DFT results

Calculations on BaCoGe₂O₆ (space group C2/c) with PBE+U yield a cell length a of 10.61 Å, a b lattice parameter of 9.710 Å, a length of lattice vector c of 5.593 Å and a conventional unit cell angle β of 106.4 °.